Relaxed structures from a DFT study of Ta(CH3)3Cl2 adsorbed on Si-terminated TaSi2(10-12) precovered with 7.9 Cl per nm²

They can include metastable forms and reference structures, such as a clean host or a free molecule. Learned potentials proposed many of the starting structures, and made any amorphous part.

A slab (C3Cl14H9Si60Ta28), relaxed in rev-vdW-DF2 with the first 45 atoms held:
114
Lattice="14.3049 0 0 -4.6427 10.6756 0 0 0 27.5" pbc="T T F"
Si 10.787 1.638 6
Si 6.519 2.264 6.038
Si -0.298 5.197 6
Si 9.74 5.822 6.038
Si 2.923 8.755 6
Si -1.344 9.381 6.038
Si 13.721 0.529 6.488
Si 2.636 4.087 6.488
Si 5.857 7.646 6.488
Ta 8.317 0.564 6.88
Si 4.068 1.101 6.86
Ta 11.538 4.123 6.88
Si 7.289 4.66 6.86
Ta 0.454 7.681 6.88
Si 10.509 8.218 6.86
Ta 0.257 3.004 7.31
Ta 3.478 6.563 7.31
Ta 6.698 10.121 7.31
Ta 1.67 0.107 7.74
Ta 4.891 3.665 7.74
Ta 8.112 7.224 7.74
Si 9.069 3.049 7.759
Si -2.015 6.607 7.759
Si 1.205 10.166 7.759
Si 12.182 1.921 8.132
Si 1.098 5.48 8.132
Si 4.319 9.038 8.132
Si 6.761 2.045 8.581
Si 2.493 2.671 8.62
Si 9.981 5.604 8.581
Si 5.714 6.229 8.62
Si -1.103 9.162 8.581
Si 8.935 9.788 8.62
Si 9.695 0.936 9.069
Si -1.389 4.494 9.069
Si 1.831 8.053 9.069
Si 0.042 1.508 9.442
Si 3.263 5.067 9.442
Si 6.483 8.625 9.442
Ta 4.291 0.971 9.461
Ta 7.512 4.53 9.461
Ta 10.733 8.088 9.461
Ta 10.536 3.411 9.891
Ta -0.548 6.97 9.891
Ta 2.672 10.528 9.891
Ta 11.937 0.517 10.292
Si 5.04 3.437 10.313
Ta 0.869 4.055 10.341
Si 8.306 7.022 10.333
Ta 4.084 7.637 10.273
Si -2.82 10.574 10.306
Si 8.127 2.33 10.679
Si 11.367 5.862 10.693
Si 0.322 9.437 10.693
Si 1.709 6.652 11.136
Si 9.131 9.561 11.137
Si 12.78 3.095 11.229
Si 5.899 6.004 11.191
Si 4.957 10.235 11.161
Si 2.662 2.439 11.294
Si 5.633 1.353 11.749
Si 8.853 4.906 11.732
Si -2.153 8.477 11.672
Ta 3.536 4.988 11.945
Ta 0.241 1.326 12.018
Ta 6.719 8.565 12.041
Si 10.234 1.892 12.092
Si -0.757 5.401 12.085
Si 2.546 9.003 12.148
Ta 3.28 0.192 12.42
Ta 6.529 3.793 12.379
Ta 9.757 7.348 12.501
Ta 7.885 0.824 12.764
Ta 0.136 7.92 12.802
Ta 11.064 4.485 12.874
Si 4.366 7.438 12.855
Si 1.268 4.489 12.977
Si 7.327 6.332 13.102
Si 12.252 1.823 13.215
Si -3.704 9.773 13.216
Si 4.192 2.794 13.27
Si -2.162 6.761 13.428
Si 0.931 10.253 13.505
Si 8.803 3.072 13.679
Si 4.959 9.766 13.73
Si 8.179 10.118 13.672
Si 2.236 6.636 13.832
Cl 0.863 2.676 14.176
Cl 6.433 5.16 14.705
Cl 9.726 6.006 14.746
Cl 12.111 3.32 14.923
Cl -2.306 10.467 14.852
Cl 6.717 0.504 15.087
Cl -1.016 7.423 15.121
Cl 4.04 2.755 15.369
Cl 8.889 2.986 15.784
Cl 5.006 9.273 15.776
Cl 8.346 10.199 15.777
Cl 2.578 6.274 15.872
H -0.195 9.881 16.727
H 1.238 8.863 17.116
H 5.995 2.456 17.461
C 0.39 9.419 17.538
H -0.276 8.707 18.061
C 6.385 2.147 18.445
H 7.483 2.172 18.414
Cl 3.459 1.091 18.804
Ta 5.615 0.224 18.994
Cl 3.091 9.969 19.103
H 6.033 2.883 19.189
C 0.589 10.515 21.068
H -0.261 9.819 21.165
H 4.945 0.784 21.561
H 1.458 10.09 21.587

A slab (C3Cl14H9Si60Ta28), relaxed in rev-vdW-DF2 with the first 45 atoms held:
114
Lattice="14.3049 0 0 -4.6427 10.6756 0 0 0 27.5" pbc="T T F"
Si 10.787 1.638 6
Si 6.519 2.264 6.038
Si -0.298 5.197 6
Si 9.74 5.822 6.038
Si 2.923 8.755 6
Si -1.344 9.381 6.038
Si 13.721 0.529 6.488
Si 2.636 4.087 6.488
Si 5.857 7.646 6.488
Ta 8.317 0.564 6.88
Si 4.068 1.101 6.86
Ta 11.538 4.123 6.88
Si 7.289 4.66 6.86
Ta 0.454 7.681 6.88
Si 10.509 8.218 6.86
Ta 0.257 3.004 7.31
Ta 3.478 6.563 7.31
Ta 6.698 10.121 7.31
Ta 1.67 0.107 7.74
Ta 4.891 3.665 7.74
Ta 8.112 7.224 7.74
Si 9.069 3.049 7.759
Si -2.015 6.607 7.759
Si 1.205 10.166 7.759
Si 12.182 1.921 8.132
Si 1.098 5.48 8.132
Si 4.319 9.038 8.132
Si 6.761 2.045 8.581
Si 2.493 2.671 8.62
Si 9.981 5.604 8.581
Si 5.714 6.229 8.62
Si -1.103 9.162 8.581
Si 8.935 9.788 8.62
Si 9.695 0.936 9.069
Si -1.389 4.494 9.069
Si 1.831 8.053 9.069
Si 0.042 1.508 9.442
Si 3.263 5.067 9.442
Si 6.483 8.625 9.442
Ta 4.291 0.971 9.461
Ta 7.512 4.53 9.461
Ta 10.733 8.088 9.461
Ta 10.536 3.411 9.891
Ta -0.548 6.97 9.891
Ta 2.672 10.528 9.891
Ta 11.937 0.517 10.293
Si 5.04 3.436 10.313
Ta 0.869 4.054 10.34
Si 8.307 7.022 10.333
Ta 4.084 7.638 10.272
Si -2.821 10.575 10.305
Si 8.126 2.329 10.682
Si 11.367 5.861 10.693
Si 0.322 9.439 10.688
Si 1.711 6.65 11.131
Si 9.132 9.563 11.138
Si 12.779 3.095 11.23
Si 5.899 6.005 11.191
Si 4.956 10.236 11.163
Si 2.662 2.439 11.294
Si 8.853 4.905 11.735
Si -2.155 8.479 11.667
Si 5.634 1.353 11.751
Ta 3.536 4.988 11.945
Ta 0.242 1.325 12.019
Ta 6.72 8.567 12.041
Si 10.231 1.893 12.094
Si -0.757 5.4 12.084
Si 2.545 9.002 12.146
Ta 3.281 0.192 12.418
Ta 6.528 3.793 12.38
Ta 9.757 7.35 12.503
Ta 7.883 0.821 12.771
Ta 0.135 7.921 12.789
Ta 11.065 4.485 12.878
Si 4.365 7.439 12.855
Si 1.269 4.487 12.976
Si 7.327 6.334 13.101
Si 12.25 1.82 13.214
Si -3.701 9.774 13.22
Si 4.192 2.794 13.273
Si -2.161 6.764 13.421
Si 0.93 10.25 13.504
Si 8.799 3.069 13.686
Si 4.96 9.764 13.733
Si 8.182 10.117 13.674
Si 2.232 6.637 13.827
Cl 0.862 2.676 14.179
Cl 6.433 5.165 14.704
Cl 9.721 6.008 14.747
Cl 12.108 3.323 14.93
Cl -2.295 10.464 14.853
Cl 6.695 0.476 15.104
Cl -0.996 7.45 15.097
Cl 4.056 2.764 15.371
Cl 8.879 2.989 15.792
Cl 5.027 9.257 15.776
Cl 8.356 10.199 15.781
Cl 2.548 6.284 15.87
H -3.324 7.795 16.864
H -0.852 5.235 17.005
H 10.673 5.047 17.414
C -3.362 8.004 17.947
C -0.747 5.204 18.103
H -3.093 9.06 18.103
H 0.31 5.392 18.346
H 9.905 7.843 18.279
H -1.022 4.193 18.441
Cl -0.336 8.221 18.366
C 10.78 5.251 18.49
H 9.801 5.594 18.868
H 11.021 4.297 18.991
Ta -2.008 6.702 19.014
Cl -2.187 6.664 21.281

A slab (C3Cl14H9Si60Ta28), relaxed in rev-vdW-DF2 with the first 45 atoms held:
114
Lattice="14.3049 0 0 -4.6427 10.6756 0 0 0 27.5" pbc="T T F"
Si 10.787 1.638 6
Si 6.519 2.264 6.038
Si -0.298 5.197 6
Si 9.74 5.822 6.038
Si 2.923 8.755 6
Si -1.344 9.381 6.038
Si 13.721 0.529 6.488
Si 2.636 4.087 6.488
Si 5.857 7.646 6.488
Ta 8.317 0.564 6.88
Si 4.068 1.101 6.86
Ta 11.538 4.123 6.88
Si 7.289 4.66 6.86
Ta 0.454 7.681 6.88
Si 10.509 8.218 6.86
Ta 0.257 3.004 7.31
Ta 3.478 6.563 7.31
Ta 6.698 10.121 7.31
Ta 1.67 0.107 7.74
Ta 4.891 3.665 7.74
Ta 8.112 7.224 7.74
Si 9.069 3.049 7.759
Si -2.015 6.607 7.759
Si 1.205 10.166 7.759
Si 12.182 1.921 8.132
Si 1.098 5.48 8.132
Si 4.319 9.038 8.132
Si 6.761 2.045 8.581
Si 2.493 2.671 8.62
Si 9.981 5.604 8.581
Si 5.714 6.229 8.62
Si -1.103 9.162 8.581
Si 8.935 9.788 8.62
Si 9.695 0.936 9.069
Si -1.389 4.494 9.069
Si 1.831 8.053 9.069
Si 0.042 1.508 9.442
Si 3.263 5.067 9.442
Si 6.483 8.625 9.442
Ta 4.291 0.971 9.461
Ta 7.512 4.53 9.461
Ta 10.733 8.088 9.461
Ta 10.536 3.411 9.891
Ta -0.548 6.97 9.891
Ta 2.672 10.528 9.891
Ta 11.941 0.511 10.297
Si 5.046 3.433 10.315
Ta 0.867 4.063 10.337
Si 8.306 7.021 10.33
Ta 4.083 7.636 10.265
Si -2.827 10.564 10.324
Si 8.136 2.337 10.684
Si 11.363 5.868 10.692
Si 0.319 9.433 10.684
Si 1.71 6.661 11.125
Si 9.164 9.577 11.131
Si 2.667 2.439 11.239
Si 12.796 3.104 11.211
Si 5.894 5.995 11.185
Si 4.962 10.236 11.154
Si 5.661 1.353 11.731
Si 8.857 4.912 11.728
Si -2.173 8.505 11.709
Ta 3.518 4.996 11.95
Ta 6.708 8.552 12.02
Ta 0.248 1.333 12.057
Si 10.239 1.897 12.107
Si -0.78 5.416 12.065
Si 2.573 8.995 12.124
Ta 3.325 0.226 12.387
Ta 6.544 3.79 12.393
Ta 9.739 7.368 12.502
Ta 7.905 0.818 12.765
Si 4.366 7.422 12.846
Ta 0.131 7.92 12.806
Ta 11.059 4.494 12.878
Si 1.239 4.533 12.96
Si 4.219 2.817 13.108
Si 7.319 6.331 13.093
Si 12.276 1.864 13.193
Si -2.172 6.767 13.441
Si -3.605 9.801 13.437
Si 0.99 10.219 13.467
Si 8.24 10.023 13.574
Si 8.804 3.078 13.691
Si 4.951 9.718 13.727
Si 2.241 6.637 13.829
Cl 0.781 2.774 14.19
Cl 3.562 1.548 14.739
Cl 6.437 5.181 14.716
Cl 9.723 6.019 14.748
Cl 12.061 3.298 14.93
Cl 6.741 0.451 15.093
Cl -0.952 7.369 15.119
Cl -3.1 9.804 15.505
Cl 8.001 10.362 15.65
Cl 8.863 2.989 15.799
Cl 4.88 9.128 15.754
Cl 2.565 6.176 15.859
H 5.957 2.874 16.627
H -0.444 10.03 16.735
H 4.322 3.493 17.051
C 5.247 3.056 17.451
H 1.091 9.49 17.495
C 0.123 9.978 17.679
H 5.718 3.791 18.13
Cl 2.635 1.481 18.358
H -0.464 9.349 18.374
Ta 4.94 1.249 18.584
Cl 7.243 1.028 18.742
C 4.721 1.407 20.71
H 4.282 2.39 20.951
H 4.02 0.633 21.065
H 5.673 1.301 21.245

A slab (Cl12Si60Ta27), relaxed in rev-vdW-DF2 with the first 45 atoms held:
99
Lattice="14.3049 0 0 -4.6427 10.6756 0 0 0 27.5" pbc="T T F"
Si 10.787 1.638 6
Si 6.519 2.264 6.038
Si -0.298 5.197 6
Si 9.74 5.822 6.038
Si 2.923 8.755 6
Si -1.344 9.381 6.038
Si 13.721 0.529 6.488
Si 2.636 4.087 6.488
Si 5.857 7.646 6.488
Ta 8.317 0.564 6.88
Si 4.068 1.101 6.86
Ta 11.538 4.123 6.88
Si 7.289 4.66 6.86
Ta 0.454 7.681 6.88
Si 10.509 8.218 6.86
Ta 0.257 3.004 7.31
Ta 3.478 6.563 7.31
Ta 6.698 10.121 7.31
Ta 1.67 0.107 7.74
Ta 4.891 3.665 7.74
Ta 8.112 7.224 7.74
Si 9.069 3.049 7.759
Si -2.015 6.607 7.759
Si 1.205 10.166 7.759
Si 12.182 1.921 8.132
Si 1.098 5.48 8.132
Si 4.319 9.038 8.132
Si 6.761 2.045 8.581
Si 2.493 2.671 8.62
Si 9.981 5.604 8.581
Si 5.714 6.229 8.62
Si -1.103 9.162 8.581
Si 8.935 9.788 8.62
Si 9.695 0.936 9.069
Si -1.389 4.494 9.069
Si 1.831 8.053 9.069
Si 0.042 1.508 9.442
Si 3.263 5.067 9.442
Si 6.483 8.625 9.442
Ta 4.291 0.971 9.461
Ta 7.512 4.53 9.461
Ta 10.733 8.088 9.461
Ta 10.536 3.411 9.891
Ta -0.548 6.97 9.891
Ta 2.672 10.528 9.891
Ta 11.937 0.517 10.293
Si 5.04 3.437 10.312
Ta 0.869 4.055 10.34
Si 8.307 7.022 10.333
Ta 4.084 7.638 10.272
Si -2.82 10.574 10.305
Si 8.126 2.329 10.682
Si 11.367 5.862 10.694
Si 0.322 9.437 10.691
Si 1.71 6.651 11.133
Si 9.132 9.562 11.136
Si 12.78 3.095 11.229
Si 5.899 6.005 11.19
Si 4.956 10.236 11.162
Si 2.662 2.439 11.292
Si 5.634 1.353 11.75
Si 8.853 4.905 11.734
Si -2.154 8.477 11.671
Ta 3.536 4.988 11.944
Ta 0.242 1.326 12.018
Ta 6.72 8.566 12.04
Si 10.232 1.893 12.094
Si -0.758 5.401 12.086
Si 2.547 9.001 12.146
Ta 3.28 0.192 12.417
Ta 6.528 3.794 12.379
Ta 9.758 7.348 12.503
Ta 7.884 0.822 12.77
Ta 0.136 7.92 12.798
Ta 11.064 4.486 12.878
Si 4.368 7.438 12.854
Si 1.269 4.488 12.975
Si 7.327 6.334 13.101
Si 12.252 1.824 13.214
Si -3.702 9.774 13.216
Si 4.192 2.793 13.27
Si -2.159 6.764 13.431
Si 0.931 10.251 13.5
Si 8.798 3.07 13.685
Si 4.962 9.765 13.731
Si 8.18 10.12 13.668
Si 2.237 6.635 13.825
Cl 0.865 2.675 14.175
Cl 6.431 5.165 14.702
Cl 9.722 6.006 14.745
Cl -2.295 10.463 14.849
Cl 12.109 3.316 14.926
Cl 6.694 0.48 15.102
Cl -1.001 7.427 15.126
Cl 4.058 2.766 15.369
Cl 8.877 2.988 15.79
Cl 5.026 9.257 15.774
Cl 8.35 10.206 15.774
Cl 2.569 6.275 15.865
